[r2SCAN+rVV10//rev-vdW-DF2] the reaction MoO2(acac)2* → MoO2(CH3C(O)CHC(CH2)O)(acac)* + H* on Mo(321) precovered with 5.4 Al per nm², 1.67 nm² cell, acac: acetylacetonate (remark: the same calculation in rev-vdW-DF2 missed its lab check on clean surfaces' barriers; the clean surface was searched harder than the layer): transition-state energy relative to that on the clean surface, both referenced to the gas phase = 0.87 eV
[optB88-vdW//rev-vdW-DF2] the reaction Cu(hfac)(vtms)* → Cu(CF3C(O)CC(CF3)O)(vtms)* + H* on Al-terminated θ-CuAl2(001) precovered with 5.5 C2H5 per nm², 1.83 nm² cell, hfac: hexafluoroacetylacetonate, vtms: vinyltrimethylsilane, SiC5H12 (remark: the same calculation in rev-vdW-DF2 missed its lab check on clean surfaces' barriers; the surface itself rearranges; the layer rearranges into a higher form than its reference, and a lower one may exist; it binds differently on the clean surface): transition-state energy relative to that on the clean surface, both referenced to the gas phase = 4.04 eV
[RPBE//rev-vdW-DF2] reaction Rh(acac)(cod)* → Rh(acac)* + cod* on Rh(111) precovered with 10.2 H per nm², 1.57 nm² cell, acac: acetylacetonate, cod: 1,5-cyclooctadiene (remark: the clean surface's value is doubtful; only an estimate, as no saddle converged): transition-state energy relative to that on the clean surface, both referenced to the gas phase = -0.26 eV
[RPBE//rev-vdW-DF2] reaction Si3H8* + I* -> SiH3SiH2SiH2* + HI* on silicon-terminated Mo3Si(110) precovered with 5.9 I/nm², simulation cell of 1.35 nm² in the surface plane (remark: the layer rearranges into a higher form than its reference, and a lower one may exist; it binds differently on the clean surface): transition-state energy relative to that on the clean surface, both referenced to the gas phase = 4.12 eV
[r2SCAN+rVV10//rev-vdW-DF2] reaction Ir(MeCp)(cod)* → Ir(MeCp)* + cod* on Ir(111) precovered with 5.6 CO per nm², 1.61 nm² cell, cod: 1,5-cyclooctadiene (remark: the same calculation in rev-vdW-DF2 missed its lab check on clean surfaces' barriers; a lower path, on which other bonds change too, may exist; DFT didn't follow the whole path; the clean surface's value is doubtful): transition-state energy relative to that on the clean surface, both referenced to the gas phase = 0.53 eV
[optB88-vdW//rev-vdW-DF2] reaction Ru(cymene)(tmm)* → Ru(cyclo[C(C(CH3)2)CHCHC(CH3)CHCH])(tmm)* + H* on Ru(0001) precovered with 7.5 NH per nm², 1.59 nm² cell, cymene: p-cymene, tmm: trimethylenemethane (remark: the same calculation in rev-vdW-DF2 missed its lab check on clean surfaces' barriers; the layer has a lower arrangement that the search missed; it binds differently on the clean surface): transition-state energy relative to that on the clean surface, both referenced to the gas phase = 1.47 eV
[r2SCAN+rVV10//rev-vdW-DF2] the reaction Co(acac)3* → Co(CH3C(O)CHC(CH2)O)(acac)2* + H* on Si-terminated CoSi2(111) precovered with 16.1 Si per nm², 1.49 nm² cell, acac: acetylacetonate (remark: the same calculation in rev-vdW-DF2 missed its lab check on clean surfaces' barriers; it binds differently on the clean surface): transition-state energy relative to that on the clean surface, both referenced to the gas phase = 0.40 eV
[r2SCAN+rVV10//rev-vdW-DF2] the reaction SiHCl3* → SiHCl2* + Cl* on Si-terminated MnP-type RhSi(011) (axes b < a < c) precovered with 3.8 PF3 per nm², 1.58 nm² cell (remark: the same calculation in rev-vdW-DF2 missed its lab check on clean surfaces' barriers; the clean surface's value is doubtful; it binds differently on the clean surface): transition-state energy relative to that on the clean surface, both referenced to the gas phase = 1.26 eV
[optB88-vdW//rev-vdW-DF2] the reaction SiH3N(CH3)2* → N(CH3)2* + SiH3* on Co/Si-terminated CoSi(100) precovered with 2.6 acac per nm², 1.56 nm² cell, acac: acetylacetonate (remark: the same calculation in rev-vdW-DF2 missed its lab check on clean surfaces' barriers; only an estimate, as no saddle converged; it binds differently on the clean surface; the clean surface's cell may differ in width): transition-state energy relative to that on the clean surface, both referenced to the gas phase = 1.89 eV